First-principles data

V3Fe3Si2 (R32, no. 155) / r2SCAN / average volume per atom 11.9 Å³ per atom
CsScZr2N4 (R-3m, no. 166) / r2SCAN / average volume per atom 14.5 Å³ per atom
Y2HgMn4Te4O24 (P-1, no. 2) / r2SCAN+U / average volume per atom 12.5 Å³ per atom
RbSc3Ta2W2O16 (C2/c) / HSE06 / average volume per atom 12.7 Å³ per atom
PtGeO3 (Pnma, no. 62), spin-paired calculation / r2SCAN+U / average volume per atom 11.7 Å³ per atom
In3GaN4 (I-42m) / r2SCAN / average volume per atom 14.4 Å³ per atom
LiHf2TaN4 (P4/mmm) / r2SCAN / average volume per atom 10.7 Å³ per atom
anti-K2NiF4-type Ba4As2O / HSEsol / average volume per atom 31.8 Å³ per atom
Hf2ZrTiWC5 (P6_3mc, no. 186) / r2SCAN / average volume per atom 11.6 Å³ per atom
MnPd2 (Pnma, no. 62) / r2SCAN / average volume per atom 14.9 Å³ per atom
B2AsP (P-4m2) / r2SCAN / average volume per atom 12.6 Å³ per atom
Pd3Se (Cmcm, no. 63) / r2SCAN / average volume per atom 16.6 Å³ per atom